Relaxed structures from a DFT study of the etch step (*Ge)2GeCl2 + Cl(g) → (*Ge)GeCl3 + *Ge• (Cl• breaking the Ge-Ge back bond; once the site has reacted with 1 HCl) on Ge(111), with one H on each top Ge atom

They can include metastable forms and reference structures, such as a clean host or a free molecule. Learned potentials proposed many of the starting structures, and made any amorphous part.

A slab (Cl2Ge54H18), relaxed in r2SCAN+rVV10 with the first 27 atoms held:
74
Lattice="11.9997 0 0 -5.9999 10.3921 0 0 0 25" pbc="T T F"
H 0 0 6
H 4 0 6
H 8 0 6
H -2 3.464 6
H 2 3.464 6
H 6 3.464 6
H -4 6.928 6
H 0 6.928 6
H 4 6.928 6
Ge 0 0 7.541
Ge 4 0 7.541
Ge 8 0 7.541
Ge -2 3.464 7.541
Ge 2 3.464 7.541
Ge 6 3.464 7.541
Ge -4 6.928 7.541
Ge 0 6.928 7.541
Ge 4 6.928 7.541
Ge 0 2.309 8.358
Ge 4 2.309 8.358
Ge 8 2.309 8.358
Ge -2 5.773 8.358
Ge 2 5.773 8.358
Ge 6 5.773 8.358
Ge -4 9.237 8.358
Ge 0 9.237 8.358
Ge 4 9.237 8.358
Ge -3.947 9.268 10.737
Ge -0.013 2.308 10.792
Ge 4.011 2.346 10.813
Ge 7.993 2.303 10.794
Ge -2.005 5.76 10.792
Ge 1.989 5.765 10.819
Ge 5.999 5.782 10.799
Ge 0.036 9.225 10.813
Ge 4.006 9.228 10.799
Ge 6.071 8.122 11.494
Ge 5.996 1.149 11.619
Ge 9.99 1.144 11.613
Ge 2.006 1.163 11.56
Ge -0.012 4.608 11.639
Ge 7.989 4.61 11.613
Ge -1.99 8.079 11.559
Ge 3.995 4.661 11.706
Ge 2.035 8.051 11.704
Ge 6.083 8.122 13.89
Ge 1.95 1.084 13.97
H 4.752 7.35 14.047
Ge -2.079 8.068 13.969
Ge 5.963 1.127 14.059
Ge 9.963 1.129 14.054
Ge -0.035 4.594 14.086
Ge 7.966 4.59 14.054
Ge 3.94 4.514 14.195
Ge 1.889 8.072 14.193
Ge 9.963 3.434 14.846
Ge -0.158 6.917 14.848
Ge 7.962 6.904 14.797
Ge -2.053 10.356 14.797
Ge 5.964 10.356 14.8
Ge 7.964 0.007 14.894
Ge 1.914 3.322 14.85
Ge 5.997 3.418 14.894
Ge 3.401 6.573 15.482
H -4.017 6.981 16.33
H -5.958 10.334 16.333
H -2.08 10.336 16.337
H 7.974 0.071 16.431
H 1.879 3.138 16.37
H 6.059 3.387 16.431
H 9.956 3.428 16.386
H -0.338 6.976 16.368
Cl 4.899 7.436 16.838
Cl 2.127 5.844 17.146

A slab (Cl3Ge54H18), relaxed in r2SCAN+rVV10 with the first 27 atoms held:
75
Lattice="11.9997 0 0 -5.9999 10.3921 0 0 0 25" pbc="T T F"
H 0 0 6
H 4 0 6
H 8 0 6
H -2 3.464 6
H 2 3.464 6
H 6 3.464 6
H -4 6.928 6
H 0 6.928 6
H 4 6.928 6
Ge 0 0 7.541
Ge 4 0 7.541
Ge 8 0 7.541
Ge -2 3.464 7.541
Ge 2 3.464 7.541
Ge 6 3.464 7.541
Ge -4 6.928 7.541
Ge 0 6.928 7.541
Ge 4 6.928 7.541
Ge 0 2.309 8.358
Ge 4 2.309 8.358
Ge 8 2.309 8.358
Ge -2 5.773 8.358
Ge 2 5.773 8.358
Ge 6 5.773 8.358
Ge -4 9.237 8.358
Ge 0 9.237 8.358
Ge 4 9.237 8.358
Ge -3.94 9.247 10.734
Ge -0.005 2.302 10.789
Ge 4.022 2.338 10.808
Ge 8.008 2.426 10.796
Ge -2.1 5.688 10.789
Ge 2.001 5.75 10.815
Ge 6.122 5.703 10.801
Ge 0.043 9.225 10.809
Ge 4.024 9.226 10.795
Ge -1.994 8.038 11.537
Ge 6.067 8.075 11.472
Ge 2 1.154 11.565
Ge 6.026 1.177 11.605
Ge 9.951 1.169 11.593
Ge -0.051 4.628 11.617
Ge 4.028 4.678 11.682
Ge 2.032 8.052 11.705
Ge 7.992 4.618 12.029
Ge -2.081 8.037 13.941
Ge 6.091 8.1 13.863
Ge 1.956 1.072 13.972
Ge 5.976 1.139 14.039
Ge 9.956 1.139 14.026
H 4.754 7.343 14.039
Ge -0.049 4.589 14.057
Ge 3.95 4.515 14.16
Ge 1.897 8.067 14.192
Ge 1.911 3.332 14.813
Ge -0.16 6.912 14.838
Ge -2.037 10.336 14.766
Ge 5.948 10.344 14.766
Ge 7.964 0.011 14.887
Ge -1.925 3.365 15.03
Ge -4.044 7.035 14.972
Ge 5.864 3.343 15.097
Ge 7.97 4.6 15.326
Ge 3.401 6.555 15.474
H 1.881 3.163 16.334
H -2.056 10.312 16.305
H 6.008 10.313 16.299
H 7.974 0.082 16.422
H -0.355 6.967 16.355
H -4.015 7.616 16.395
H -1.475 3.095 16.48
H 5.463 3.054 16.555
Cl 4.923 7.366 16.824
Cl 2.114 5.843 17.123
Cl 8.004 4.665 17.563

A slab (Cl3Ge54H18, net moment 1 μB), relaxed in r2SCAN+rVV10 with the first 27 atoms held:
75
Lattice="11.9997 0 0 -5.9999 10.3921 0 0 0 25" pbc="T T F"
H 0 0 6
H 4 0 6
H 8 0 6
H -2 3.464 6
H 2 3.464 6
H 6 3.464 6
H -4 6.928 6
H 0 6.928 6
H 4 6.928 6
Ge 0 0 7.541
Ge 4 0 7.541
Ge 8 0 7.541
Ge -2 3.464 7.541
Ge 2 3.464 7.541
Ge 6 3.464 7.541
Ge -4 6.928 7.541
Ge 0 6.928 7.541
Ge 4 6.928 7.541
Ge 0 2.309 8.358
Ge 4 2.309 8.358
Ge 8 2.309 8.358
Ge -2 5.773 8.358
Ge 2 5.773 8.358
Ge 6 5.773 8.358
Ge -4 9.237 8.358
Ge 0 9.237 8.358
Ge 4 9.237 8.358
Ge -0.008 2.302 10.791
Ge 8.004 2.303 10.791
Ge 4 2.365 10.827
Ge -2.002 5.752 10.796
Ge 1.989 5.776 10.814
Ge 6.006 5.783 10.814
Ge -3.962 9.243 10.761
Ge -0.005 9.23 10.777
Ge 4.009 9.23 10.79
Ge 5.991 1.147 11.557
Ge 9.999 1.14 11.619
Ge 2.01 1.152 11.56
Ge -0.001 4.603 11.632
Ge 7.995 4.604 11.632
Ge -1.987 8.061 11.593
Ge 2.004 8.081 11.611
Ge 6.048 8.107 11.561
Ge 3.996 4.701 11.762
Ge 1.983 1.059 13.969
Ge 5.981 1.079 13.963
Ge -2 8.03 14.02
Ge 1.971 8.049 14.042
Ge 6.073 8.082 13.974
Ge 9.98 1.116 14.06
Ge -0.016 4.574 14.076
Ge 7.984 4.576 14.078
Ge 3.962 4.497 14.324
H 4.775 7.313 14.282
Ge -0.005 6.888 14.849
Ge 8.009 6.892 14.835
Ge -2.008 10.338 14.787
Ge 1.971 10.35 14.816
Ge 5.988 10.349 14.82
Ge 1.906 3.297 14.874
Ge 6.045 3.323 14.876
Ge 9.984 3.42 14.854
H 7.89 0.035 16.348
H -2.003 10.376 16.326
H 1.797 3.091 16.386
H 6.157 3.109 16.388
H 9.991 3.42 16.394
H -0.054 6.936 16.383
H -3.954 6.972 16.366
H -5.921 10.376 16.353
Ge 3.944 6.019 16.458
Cl 3.884 8.181 16.826
Cl 5.717 5.545 17.637
Cl 2.3 5.414 17.754

A slab (Cl3Ge54H18, net moment 1 μB), relaxed in r2SCAN+rVV10 with the first 27 atoms held:
75
Lattice="11.9997 0 0 -5.9999 10.3921 0 0 0 25" pbc="T T F"
H 0 0 6
H 4 0 6
H 8 0 6
H -2 3.464 6
H 2 3.464 6
H 6 3.464 6
H -4 6.928 6
H 0 6.928 6
H 4 6.928 6
Ge 0 0 7.541
Ge 4 0 7.541
Ge 8 0 7.541
Ge -2 3.464 7.541
Ge 2 3.464 7.541
Ge 6 3.464 7.541
Ge -4 6.928 7.541
Ge 0 6.928 7.541
Ge 4 6.928 7.541
Ge 0 2.309 8.358
Ge 4 2.309 8.358
Ge 8 2.309 8.358
Ge -2 5.773 8.358
Ge 2 5.773 8.358
Ge 6 5.773 8.358
Ge -4 9.237 8.358
Ge 0 9.237 8.358
Ge 4 9.237 8.358
Ge -0.006 2.298 10.79
Ge 8.007 2.3 10.791
Ge 4.005 2.357 10.843
Ge -2.002 5.763 10.779
Ge 1.992 5.78 10.811
Ge 6.005 5.787 10.813
Ge 0.006 9.244 10.776
Ge 4.004 9.224 10.793
Ge -3.989 9.251 10.767
Ge -1.992 8.083 11.537
Ge 6.004 1.149 11.601
Ge 10.001 1.134 11.615
Ge 2.007 1.156 11.596
Ge -0.006 4.605 11.595
Ge 8.002 4.607 11.599
Ge 2.001 8.08 11.627
Ge 6.03 8.101 11.6
Ge 3.999 4.699 11.758
Ge -2.005 8.054 13.937
Ge 1.979 1.06 14.021
Ge 6.024 1.052 14.027
Ge -0.032 4.578 14.022
Ge 8.006 4.579 14.028
Ge 6.057 8.058 14.03
Ge 9.993 1.102 14.055
Ge 1.983 7.998 14.067
Ge 3.979 4.437 14.316
H 4.751 7.325 14.413
Ge 9.989 3.412 14.826
Ge -3.947 6.888 14.792
Ge -0.057 6.885 14.795
Ge -1.999 10.328 14.802
Ge 5.986 10.333 14.848
Ge 1.875 3.322 14.869
Ge 6.097 3.325 14.873
Ge 2.025 10.296 14.852
H -3.758 6.941 16.31
H -0.24 6.909 16.316
H -2.002 10.293 16.341
H 1.713 3.259 16.392
H 6.254 3.272 16.398
H 9.997 3.438 16.366
H -5.978 10.357 16.385
H 1.996 10.357 16.388
Ge 3.993 5.656 16.572
Cl 5.706 6.766 17.31
Cl 2.365 6.89 17.313
Cl 3.945 3.968 17.956

A slab (Cl3Ge54H18), relaxed in r2SCAN+rVV10 with the first 27 atoms held:
75
Lattice="11.9997 0 0 -5.9999 10.3921 0 0 0 25" pbc="T T F"
H 0 0 6
H 4 0 6
H 8 0 6
H -2 3.464 6
H 2 3.464 6
H 6 3.464 6
H -4 6.928 6
H 0 6.928 6
H 4 6.928 6
Ge 0 0 7.541
Ge 4 0 7.541
Ge 8 0 7.541
Ge -2 3.464 7.541
Ge 2 3.464 7.541
Ge 6 3.464 7.541
Ge -4 6.928 7.541
Ge 0 6.928 7.541
Ge 4 6.928 7.541
Ge 0 2.309 8.358
Ge 4 2.309 8.358
Ge 8 2.309 8.358
Ge -2 5.773 8.358
Ge 2 5.773 8.358
Ge 6 5.773 8.358
Ge -4 9.237 8.358
Ge 0 9.237 8.358
Ge 4 9.237 8.358
Ge -0.008 2.322 10.782
Ge 3.996 2.308 10.777
Ge 7.993 2.317 10.787
Ge -2.007 5.764 10.791
Ge 2.017 5.756 10.815
Ge 5.977 5.761 10.788
Ge -3.975 9.23 10.763
Ge 0.055 9.21 10.839
Ge 4.021 9.229 10.808
Ge 1.99 1.15 11.554
Ge 5.983 1.159 11.59
Ge 9.993 1.159 11.584
Ge -0.007 4.629 11.623
Ge 7.979 4.627 11.622
Ge -1.988 8.083 11.597
Ge 6.035 8.083 11.588
Ge 3.992 4.608 11.688
Ge 2.079 8.039 11.767
Ge 1.956 1.131 13.956
Ge 5.905 1.237 14.005
Ge 9.966 1.171 14.005
Ge -2.062 8.097 14.019
Ge 5.996 8.075 14.008
Ge -0.031 4.607 14.06
Ge 7.952 4.611 14.061
Ge 3.913 4.789 14.128
H 4.756 7.16 14.331
Ge 1.872 8.164 14.332
Ge 3.942 0.02 14.801
Ge 11.947 0.005 14.797
Ge 7.912 0.177 14.845
Ge 1.964 3.425 14.804
Ge 5.884 3.549 14.836
Ge 9.959 3.464 14.828
Ge 7.962 6.931 14.829
Ge -0.148 6.904 14.895
H 3.929 0.03 16.34
H 0.015 0.082 16.327
H 1.869 3.179 16.313
H 7.953 0.398 16.359
H 9.97 3.429 16.367
H 5.966 3.452 16.371
H -0.278 6.853 16.425
H -3.997 6.956 16.365
Ge 2.934 7.51 16.582
Cl 4.975 7.867 17.255
Cl 2.578 5.526 17.381
Cl 1.735 8.666 17.995

A slab (Cl3Ge54H18, net moment 1 μB), relaxed in r2SCAN+rVV10 with the first 27 atoms held:
75
Lattice="11.9997 0 0 -5.9999 10.3921 0 0 0 25" pbc="T T F"
H 0 0 6
H 4 0 6
H 8 0 6
H -2 3.464 6
H 2 3.464 6
H 6 3.464 6
H -4 6.928 6
H 0 6.928 6
H 4 6.928 6
Ge 0 0 7.541
Ge 4 0 7.541
Ge 8 0 7.541
Ge -2 3.464 7.541
Ge 2 3.464 7.541
Ge 6 3.464 7.541
Ge -4 6.928 7.541
Ge 0 6.928 7.541
Ge 4 6.928 7.541
Ge 0 2.309 8.358
Ge 4 2.309 8.358
Ge 8 2.309 8.358
Ge -2 5.773 8.358
Ge 2 5.773 8.358
Ge 6 5.773 8.358
Ge -4 9.237 8.358
Ge 0 9.237 8.358
Ge 4 9.237 8.358
Ge -0.018 2.315 10.796
Ge 3.993 2.308 10.777
Ge 7.998 2.313 10.791
Ge -2.008 5.766 10.791
Ge 2 5.758 10.814
Ge 5.999 5.78 10.791
Ge 0.048 9.207 10.826
Ge 4.012 9.235 10.815
Ge -3.977 9.264 10.761
Ge 5.991 1.147 11.556
Ge 1.991 1.171 11.591
Ge 9.988 1.153 11.63
Ge -0.011 4.62 11.633
Ge 4.003 4.617 11.62
Ge 7.99 4.619 11.62
Ge -1.997 8.087 11.558
Ge 6.046 8.105 11.561
Ge 2.071 8.032 11.757
Ge 1.959 1.17 14.016
Ge 5.929 1.17 13.962
Ge -2.083 8.108 13.965
Ge 6.047 8.136 13.974
Ge 9.96 1.151 14.076
Ge -0.041 4.618 14.078
Ge 3.961 4.611 14.053
Ge 7.963 4.611 14.062
H 4.736 7.394 14.287
Ge 1.882 8.101 14.317
Ge 3.955 0.009 14.785
Ge 11.977 0.014 14.836
Ge 5.954 3.453 14.819
Ge 7.969 6.93 14.817
Ge 7.905 0.099 14.872
Ge 1.967 3.467 14.85
Ge 9.96 3.46 14.854
Ge -0.184 6.923 14.871
H -3.958 6.995 16.349
H -2.009 10.382 16.324
H 0.063 0.002 16.368
H 7.777 0.302 16.384
H 5.988 3.335 16.351
H 1.98 3.382 16.383
H 9.965 3.46 16.393
H -0.417 6.937 16.384
Ge 3.208 7.299 16.422
Cl 5.064 6.2 16.822
Cl 3.639 9.07 17.622
Cl 1.867 6.147 17.695

A slab (Cl2Ge54H18), relaxed in r2SCAN+rVV10 with the first 27 atoms held:
74
Lattice="11.9997 0 0 -5.9999 10.3921 0 0 0 27.5" pbc="T T F"
H 0 0 6
H 4 0 6
H 8 0 6
H -2 3.464 6
H 2 3.464 6
H 6 3.464 6
H -4 6.928 6
H 0 6.928 6
H 4 6.928 6
Ge 0 0 7.541
Ge 4 0 7.541
Ge 8 0 7.541
Ge -2 3.464 7.541
Ge 2 3.464 7.541
Ge 6 3.464 7.541
Ge -4 6.928 7.541
Ge 0 6.928 7.541
Ge 4 6.928 7.541
Ge 0 2.309 8.358
Ge 4 2.309 8.358
Ge 8 2.309 8.358
Ge -2 5.773 8.358
Ge 2 5.773 8.358
Ge 6 5.773 8.358
Ge -4 9.237 8.358
Ge 0 9.237 8.358
Ge 4 9.237 8.358
Ge -3.947 9.268 10.737
Ge -0.013 2.308 10.792
Ge 4.011 2.346 10.813
Ge 7.993 2.303 10.794
Ge -2.005 5.76 10.792
Ge 1.989 5.765 10.819
Ge 5.999 5.782 10.799
Ge 0.037 9.226 10.813
Ge 4.006 9.228 10.799
Ge 6.071 8.122 11.494
Ge 5.996 1.149 11.619
Ge 9.99 1.144 11.613
Ge 2.006 1.163 11.56
Ge -0.012 4.608 11.639
Ge 7.989 4.61 11.613
Ge -1.99 8.079 11.559
Ge 3.995 4.661 11.706
Ge 2.035 8.051 11.704
Ge 6.083 8.122 13.89
Ge 1.95 1.084 13.97
H 4.752 7.35 14.047
Ge -2.079 8.068 13.969
Ge 5.963 1.127 14.059
Ge 9.963 1.129 14.054
Ge -0.035 4.594 14.086
Ge 7.966 4.59 14.054
Ge 3.94 4.514 14.195
Ge 1.889 8.072 14.193
Ge 9.963 3.434 14.846
Ge -0.158 6.917 14.848
Ge 7.962 6.904 14.797
Ge -2.053 10.356 14.797
Ge 5.964 10.356 14.8
Ge 7.964 0.007 14.894
Ge 1.914 3.323 14.85
Ge 5.997 3.418 14.894
Ge 3.401 6.573 15.482
H -4.017 6.981 16.33
H -5.958 10.334 16.333
H -2.08 10.336 16.337
H 7.974 0.071 16.431
H 1.879 3.138 16.37
H 6.059 3.388 16.431
H 9.956 3.428 16.386
H -0.337 6.976 16.368
Cl 4.9 7.436 16.838
Cl 2.127 5.844 17.146

A slab (Cl3Ge54H18), relaxed in r2SCAN+rVV10 with the first 27 atoms held:
75
Lattice="11.9997 0 0 -5.9999 10.3921 0 0 0 27.5" pbc="T T F"
H 0 0 6
H 4 0 6
H 8 0 6
H -2 3.464 6
H 2 3.464 6
H 6 3.464 6
H -4 6.928 6
H 0 6.928 6
H 4 6.928 6
Ge 0 0 7.541
Ge 4 0 7.541
Ge 8 0 7.541
Ge -2 3.464 7.541
Ge 2 3.464 7.541
Ge 6 3.464 7.541
Ge -4 6.928 7.541
Ge 0 6.928 7.541
Ge 4 6.928 7.541
Ge 0 2.309 8.358
Ge 4 2.309 8.358
Ge 8 2.309 8.358
Ge -2 5.773 8.358
Ge 2 5.773 8.358
Ge 6 5.773 8.358
Ge -4 9.237 8.358
Ge 0 9.237 8.358
Ge 4 9.237 8.358
Ge -3.94 9.247 10.734
Ge -0.005 2.302 10.789
Ge 4.022 2.338 10.808
Ge 8.008 2.426 10.796
Ge -2.1 5.688 10.789
Ge 2.001 5.75 10.815
Ge 6.122 5.703 10.801
Ge 0.043 9.225 10.809
Ge 4.024 9.226 10.795
Ge -1.994 8.038 11.537
Ge 6.067 8.075 11.472
Ge 2 1.154 11.565
Ge 6.026 1.177 11.605
Ge 9.951 1.169 11.593
Ge -0.051 4.628 11.617
Ge 4.028 4.678 11.682
Ge 2.032 8.052 11.705
Ge 7.992 4.618 12.029
Ge -2.081 8.037 13.941
Ge 6.091 8.1 13.863
Ge 1.956 1.072 13.972
Ge 5.976 1.139 14.039
Ge 9.956 1.139 14.026
H 4.754 7.343 14.039
Ge -0.049 4.589 14.057
Ge 3.95 4.515 14.16
Ge 1.897 8.067 14.192
Ge 1.911 3.332 14.813
Ge -0.16 6.912 14.838
Ge -2.037 10.336 14.766
Ge 5.948 10.344 14.766
Ge 7.964 0.011 14.887
Ge -1.925 3.365 15.03
Ge -4.044 7.035 14.972
Ge 5.864 3.343 15.097
Ge 7.97 4.6 15.326
Ge 3.401 6.555 15.474
H 1.881 3.163 16.334
H -2.057 10.312 16.305
H 6.008 10.313 16.299
H 7.974 0.082 16.422
H -0.355 6.967 16.355
H -4.015 7.616 16.395
H -1.475 3.095 16.48
H 5.463 3.054 16.555
Cl 4.923 7.366 16.824
Cl 2.113 5.844 17.123
Cl 8.004 4.665 17.563

A slab (Cl3Ge54H18, net moment 1 μB), relaxed in r2SCAN+rVV10 with the first 27 atoms held:
75
Lattice="11.9997 0 0 -5.9999 10.3921 0 0 0 27.5" pbc="T T F"
H 0 0 6
H 4 0 6
H 8 0 6
H -2 3.464 6
H 2 3.464 6
H 6 3.464 6
H -4 6.928 6
H 0 6.928 6
H 4 6.928 6
Ge 0 0 7.541
Ge 4 0 7.541
Ge 8 0 7.541
Ge -2 3.464 7.541
Ge 2 3.464 7.541
Ge 6 3.464 7.541
Ge -4 6.928 7.541
Ge 0 6.928 7.541
Ge 4 6.928 7.541
Ge 0 2.309 8.358
Ge 4 2.309 8.358
Ge 8 2.309 8.358
Ge -2 5.773 8.358
Ge 2 5.773 8.358
Ge 6 5.773 8.358
Ge -4 9.237 8.358
Ge 0 9.237 8.358
Ge 4 9.237 8.358
Ge -0.008 2.302 10.791
Ge 8.004 2.303 10.791
Ge 4 2.365 10.827
Ge -2.002 5.752 10.796
Ge 1.989 5.776 10.814
Ge 6.006 5.783 10.814
Ge -3.962 9.243 10.761
Ge -0.005 9.23 10.777
Ge 4.009 9.23 10.79
Ge 5.991 1.147 11.557
Ge 9.999 1.14 11.619
Ge 2.01 1.152 11.56
Ge -0.001 4.603 11.632
Ge 7.995 4.604 11.632
Ge -1.987 8.061 11.593
Ge 2.004 8.081 11.611
Ge 6.048 8.107 11.561
Ge 3.996 4.701 11.762
Ge 1.983 1.059 13.969
Ge 5.981 1.079 13.963
Ge -2 8.03 14.02
Ge 1.971 8.048 14.042
Ge 6.072 8.082 13.974
Ge 9.98 1.116 14.06
Ge -0.016 4.574 14.076
Ge 7.984 4.576 14.078
Ge 3.963 4.497 14.324
H 4.774 7.313 14.281
Ge -0.005 6.888 14.849
Ge 8.009 6.892 14.835
Ge -2.008 10.338 14.787
Ge 1.971 10.35 14.816
Ge 5.988 10.349 14.82
Ge 1.906 3.297 14.874
Ge 6.045 3.323 14.876
Ge 9.984 3.42 14.854
H 7.89 0.035 16.348
H -2.004 10.376 16.326
H 1.797 3.091 16.386
H 6.157 3.109 16.388
H 9.991 3.42 16.394
H -0.055 6.936 16.383
H -3.955 6.971 16.366
H -5.921 10.376 16.352
Ge 3.943 6.019 16.458
Cl 3.885 8.182 16.826
Cl 5.716 5.543 17.639
Cl 2.298 5.416 17.752

A slab (Cl3Ge54H18, net moment 1 μB), relaxed in r2SCAN+rVV10 with the first 27 atoms held:
75
Lattice="11.9997 0 0 -5.9999 10.3921 0 0 0 27.5" pbc="T T F"
H 0 0 6
H 4 0 6
H 8 0 6
H -2 3.464 6
H 2 3.464 6
H 6 3.464 6
H -4 6.928 6
H 0 6.928 6
H 4 6.928 6
Ge 0 0 7.541
Ge 4 0 7.541
Ge 8 0 7.541
Ge -2 3.464 7.541
Ge 2 3.464 7.541
Ge 6 3.464 7.541
Ge -4 6.928 7.541
Ge 0 6.928 7.541
Ge 4 6.928 7.541
Ge 0 2.309 8.358
Ge 4 2.309 8.358
Ge 8 2.309 8.358
Ge -2 5.773 8.358
Ge 2 5.773 8.358
Ge 6 5.773 8.358
Ge -4 9.237 8.358
Ge 0 9.237 8.358
Ge 4 9.237 8.358
Ge -0.006 2.298 10.79
Ge 8.007 2.3 10.791
Ge 4.005 2.357 10.843
Ge -2.002 5.763 10.779
Ge 1.992 5.78 10.811
Ge 6.005 5.787 10.813
Ge 0.006 9.244 10.776
Ge 4.004 9.224 10.793
Ge -3.989 9.251 10.767
Ge -1.991 8.083 11.537
Ge 6.004 1.149 11.601
Ge 10.001 1.134 11.615
Ge 2.007 1.155 11.595
Ge -0.006 4.605 11.595
Ge 8.002 4.607 11.599
Ge 2.001 8.08 11.627
Ge 6.03 8.1 11.6
Ge 3.999 4.699 11.758
Ge -2.004 8.054 13.937
Ge 1.979 1.059 14.02
Ge 6.024 1.052 14.027
Ge -0.032 4.578 14.022
Ge 8.006 4.579 14.029
Ge 6.058 8.058 14.03
Ge 9.993 1.102 14.055
Ge 1.984 7.998 14.067
Ge 3.978 4.437 14.316
H 4.753 7.324 14.415
Ge 9.989 3.412 14.826
Ge -3.945 6.889 14.792
Ge -0.056 6.885 14.795
Ge -1.999 10.328 14.802
Ge 5.986 10.333 14.848
Ge 1.874 3.322 14.868
Ge 6.096 3.326 14.873
Ge 2.025 10.296 14.852
H -3.756 6.943 16.31
H -0.237 6.908 16.317
H -2.002 10.293 16.341
H 1.712 3.258 16.391
H 6.252 3.273 16.399
H 9.998 3.438 16.365
H -5.978 10.357 16.385
H 1.996 10.357 16.388
Ge 3.993 5.656 16.572
Cl 5.713 6.755 17.31
Cl 2.373 6.901 17.312
Cl 3.937 3.968 17.957

A slab (Cl3Ge54H18), relaxed in r2SCAN+rVV10 with the first 27 atoms held:
75
Lattice="11.9997 0 0 -5.9999 10.3921 0 0 0 27.5" pbc="T T F"
H 0 0 6
H 4 0 6
H 8 0 6
H -2 3.464 6
H 2 3.464 6
H 6 3.464 6
H -4 6.928 6
H 0 6.928 6
H 4 6.928 6
Ge 0 0 7.541
Ge 4 0 7.541
Ge 8 0 7.541
Ge -2 3.464 7.541
Ge 2 3.464 7.541
Ge 6 3.464 7.541
Ge -4 6.928 7.541
Ge 0 6.928 7.541
Ge 4 6.928 7.541
Ge 0 2.309 8.358
Ge 4 2.309 8.358
Ge 8 2.309 8.358
Ge -2 5.773 8.358
Ge 2 5.773 8.358
Ge 6 5.773 8.358
Ge -4 9.237 8.358
Ge 0 9.237 8.358
Ge 4 9.237 8.358
Ge -0.008 2.322 10.782
Ge 3.996 2.308 10.777
Ge 7.993 2.317 10.787
Ge -2.007 5.764 10.791
Ge 2.017 5.756 10.815
Ge 5.977 5.761 10.788
Ge -3.975 9.23 10.763
Ge 0.055 9.21 10.839
Ge 4.021 9.229 10.808
Ge 1.99 1.15 11.554
Ge 5.983 1.159 11.59
Ge 9.993 1.159 11.584
Ge -0.007 4.629 11.623
Ge 7.979 4.627 11.622
Ge -1.988 8.083 11.597
Ge 6.035 8.083 11.588
Ge 3.992 4.608 11.688
Ge 2.079 8.039 11.767
Ge 1.956 1.131 13.956
Ge 5.905 1.237 14.005
Ge 9.966 1.171 14.005
Ge -2.062 8.097 14.019
Ge 5.996 8.076 14.008
Ge -0.031 4.607 14.06
Ge 7.952 4.611 14.061
Ge 3.913 4.789 14.128
H 4.756 7.16 14.331
Ge 1.872 8.164 14.332
Ge 3.942 0.02 14.801
Ge 11.947 0.005 14.797
Ge 7.912 0.177 14.845
Ge 1.965 3.425 14.804
Ge 5.884 3.549 14.836
Ge 9.959 3.464 14.828
Ge 7.962 6.931 14.829
Ge -0.148 6.904 14.895
H 3.929 0.03 16.34
H 0.015 0.082 16.328
H 1.869 3.179 16.313
H 7.953 0.398 16.359
H 9.97 3.429 16.367
H 5.966 3.452 16.371
H -0.278 6.853 16.425
H -3.997 6.956 16.365
Ge 2.934 7.51 16.582
Cl 4.975 7.867 17.255
Cl 2.578 5.526 17.381
Cl 1.735 8.666 17.995

A slab (Cl3Ge54H18, net moment 1 μB), relaxed in r2SCAN+rVV10 with the first 27 atoms held:
75
Lattice="11.9997 0 0 -5.9999 10.3921 0 0 0 27.5" pbc="T T F"
H 0 0 6
H 4 0 6
H 8 0 6
H -2 3.464 6
H 2 3.464 6
H 6 3.464 6
H -4 6.928 6
H 0 6.928 6
H 4 6.928 6
Ge 0 0 7.541
Ge 4 0 7.541
Ge 8 0 7.541
Ge -2 3.464 7.541
Ge 2 3.464 7.541
Ge 6 3.464 7.541
Ge -4 6.928 7.541
Ge 0 6.928 7.541
Ge 4 6.928 7.541
Ge 0 2.309 8.358
Ge 4 2.309 8.358
Ge 8 2.309 8.358
Ge -2 5.773 8.358
Ge 2 5.773 8.358
Ge 6 5.773 8.358
Ge -4 9.237 8.358
Ge 0 9.237 8.358
Ge 4 9.237 8.358
Ge -0.018 2.315 10.796
Ge 3.993 2.308 10.777
Ge 7.998 2.313 10.791
Ge -2.008 5.766 10.791
Ge 2 5.758 10.814
Ge 5.999 5.78 10.791
Ge 0.048 9.207 10.826
Ge 4.012 9.235 10.815
Ge -3.977 9.264 10.761
Ge 5.991 1.147 11.556
Ge 1.991 1.171 11.591
Ge 9.988 1.153 11.63
Ge -0.011 4.62 11.633
Ge 4.003 4.617 11.62
Ge 7.99 4.619 11.62
Ge -1.997 8.087 11.558
Ge 6.046 8.105 11.561
Ge 2.071 8.032 11.757
Ge 1.959 1.17 14.016
Ge 5.929 1.17 13.962
Ge -2.083 8.108 13.965
Ge 6.047 8.136 13.974
Ge 9.96 1.151 14.076
Ge -0.041 4.618 14.078
Ge 3.961 4.611 14.053
Ge 7.963 4.611 14.061
H 4.736 7.394 14.287
Ge 1.882 8.101 14.317
Ge 3.955 0.009 14.785
Ge 11.977 0.014 14.836
Ge 5.954 3.453 14.819
Ge 7.969 6.93 14.817
Ge 7.905 0.099 14.872
Ge 1.967 3.467 14.85
Ge 9.96 3.46 14.853
Ge -0.184 6.923 14.871
H -3.958 6.995 16.349
H -2.009 10.382 16.324
H 0.063 0.002 16.368
H 7.777 0.302 16.384
H 5.988 3.335 16.35
H 1.98 3.383 16.383
H 9.965 3.46 16.393
H -0.417 6.937 16.384
Ge 3.208 7.299 16.422
Cl 5.064 6.2 16.822
Cl 3.639 9.07 17.622
Cl 1.867 6.147 17.695
